First-principles data

- CH3O adsorbed on CO-precovered Ru(0001) with 5.9 CO per nm², supercell area of 1.02 nm²: RPBE//rev-vdW-DF2 (remark: the same calculation in rev-vdW-DF2 missed its lab check on clean surfaces) ΔEf (vs. CH4(g), H2O(g), H2(g)) 1.36 eV, shift in adsorption energy vs. the clean surface (positive if weaker) 0.18 eV
- adsorbed CF3 on Rh(100): r2SCAN+rVV10//rev-vdW-DF2 (remark: the same calculation in rev-vdW-DF2 missed its lab check) ΔEf (vs. HF(g), CH4(g), H2(g)) 1.97 eV
- interstitial O atom in the vicinity of the a-HfO2/a-InGa3Zn2O8 interface, 3.1 Å from interface 1 on the a-HfO2 side, q = +2: 1 Hf + 2 O neighbours, q = -2: 4 Hf neighbours, EF = E_VBM(a-InGa3Zn2O8), O2 molecule as reference: HSE06 hybrid DFT (remark: one site in one model; its depth differs with its charge; not checked against measurements) defect formation energy in charge state +2 -2.54 eV
- CHOH* on Ir(211) at an acac precoverage of 1.6 nm⁻², 1.82 nm² cell, acac: acetylacetonate: rev-vdW-DF2 (remark: this method missed its lab check on clean surfaces; the layer has a lower arrangement that the search missed; the search may have missed a lower arrangement of the layer) ΔEf (vs. CH4(g), H2O(g), H2(g)) 0.45 eV
- atomic Ta adsorbed on Al-terminated Al3Ta(110) precovered with 6.5 Al per nm², 1.4 nm² cell: rev-vdW-DF2 (remark: this method missed its lab check on clean surfaces; an adsorbed state may be short-lived) formation energy relative to Ta(s) 1.60 eV, shift in adsorption energy vs. the clean surface (positive if weaker) -0.60 eV
- SiH2CH3 adsorbed on Si-terminated IrSi(011) (axes b < a < c) precovered with 8.9 CH3 per nm², supercell area of 1.57 nm²: optB88-vdW//rev-vdW-DF2 (remark: the same calculation in rev-vdW-DF2 missed its lab check on clean surfaces; the layer has a lower arrangement that the search missed) ΔEf (vs. CH4(g), SiH4(g), H2(g)) -0.13 eV, shift in adsorption energy vs. the clean surface (positive if weaker) 1.06 eV
- N(CH3)2/D0_23-ZrAl3(110) (Al-terminated): RPBE//rev-vdW-DF2 (remark: the same calculation in rev-vdW-DF2 missed its lab check) ΔEf (vs. CH4(g), NH3(g), H2(g)) 1.29 eV
- missing O atom near the interface of SiO2 with 4H-SiC(1-100), 4.4 Å into the amorphous SiO2 from interface 1, at a site bonded to 2 Si, Fermi level at the VBM of 4H-SiC, against O2 molecules: HISS (remark: one site in one model; not checked against measurements) defect formation energy in charge state +2 3.54 eV, defect formation energy in charge state +1 5.07 eV, defect formation energy in charge state 0 5.49 eV
- cyclo[CH(SiI2)CHCHCHCH] adsorbed on Si-terminated HfSi(210) (axes b < c < a): optB88-vdW//rev-vdW-DF2 (remark: the same calculation in rev-vdW-DF2 missed its lab check) energy of formation from HI(g), SiH4(g), CH4(g) and H2(g) 1.43 eV
- Ru(C2H5)F4 on Al/Ru-terminated RuAl(110): optB88-vdW//rev-vdW-DF2 (remark: the same calculation in rev-vdW-DF2 missed its lab check; some starts fell apart, so it may be short-lived) E_f (vs. Ru(s), CH4(g), HF(g), H2(g)) -0.59 eV
- Si-site vacancy close to the SiO2/Si0.5Ge0.5(001) interface with relaxed Si0.5Ge0.5, Si0.5Ge0.5 side, 3.3 Å from interface 2, Ge_2Si_2 site, EF at Si0.5Ge0.5 VBM, Si chemical potential from Si: HSE06 hybrid DFT (remark: one site in one model; a nearby site is lower; a lower state of another sort isn't counted; includes a wider rearrangement of the stack; not checked against measurements) defect formation energy in charge state 0 3.32 eV
- Cp adsorbed on Al/Cu-terminated η2-CuAl(001) (axes b < c < a): optB88-vdW//rev-vdW-DF2 (remark: the same calculation in rev-vdW-DF2 missed its lab check) ΔE_form (ref. CH4(g) and H2(g)) 4.68 eV